Simulation summary

r2SCAN gives NaBi2TaO6 [Pa-3] a magnetic moment per atom of 0.00 μB/atom.
r2SCAN+DMFT at 600 K with a fixed double counting predicts that L10 manganese aluminum (double counting: fixed, bands: r2scan, kelvin: 600, wavelength: 5000) has a computed paramagnetic-state gap in the dynamical mean-field theory calculation of optical properties of 0.0 eV, a R(5000 nm) from DMFT of 83 % and a solar absorptance αs of a planar surface (DMFT) of 44 %.
r2SCAN gives CsMgH3 [R-3m] a D_calc of 3.20 g/cm3, a formation energy with respect to competing phases of -1 meV atom⁻¹ and a cohesive energy (E_coh) of 2.21 eV/atom.
r2SCAN+rVV10 gives La₃BiS₆ [R3̄, rhombohedral] a D_calc of 4.62 g/cm3, a formation energy with respect to competing phases of 77 meV atom⁻¹ and a cohesive energy (E_coh) of 5.30 eV/atom.
r2SCAN predicts that ReCu₅AgBe₃ [P4mm, tetragonal] has an E_f of 0.01 eV/atom.
r2SCAN predicts that BaAgTeF [P4/nmm, tetragonal] has an E_f of -2.20 eV/atom.
r2SCAN+rVV10 predicts that Bi₂O₂(TeO₃) [C2, monoclinic] has an E_f of -1.32 eV/atom.
r2SCAN predicts that B22P3S4 [P-3m1] has a D_calc of 2.52 g/cm3, a formation energy with respect to competing phases of 90 meV atom⁻¹ and a cohesive energy (E_coh) of 5.73 eV/atom.